Computed values

OsSn16Ca15O48 (space group R3, no. 146) by B3LYP -> theoretical band gap with SOC 1.53 eV, ρ 5.29 g/cc, signed distance to the hull of all other phases (positive above) 38 meV atom⁻¹
MnSrTeO6 (space group P312, no. 149) by r²SCAN -> formation energy -2.0 eV/atom
AlMg2LiS4 (space group Pmn2_1, no. 31) by HSE -> theoretical minimum direct band gap 4.95 eV
NiPd3 (space group P-3m1) by r²SCAN -> V/N 14 Å3/atom
ordered Sn0.5Ge0.5O2 (space group P-42_1m, no. 113) by r²SCAN -> ρ 6.61 g/cc, crystal binding energy relative to isolated atoms 4.85 eV/atom
Sn2Ta2O7 (space group Fd-3m) by r²SCAN+rVV10 -> G 93 GPa, modulus of elasticity 236 GPa
Ba3O5 (space group I4mm, no. 107) by the study of doping limits (r²SCAN, against HSE06's band edges) -> lowest Fermi level attainable by p-type doping, referenced to the VBM 0.23 eV
TlLi3F6 (space group P2_1/c, no. 14) by r²SCAN+rVV10 -> K0 56 GPa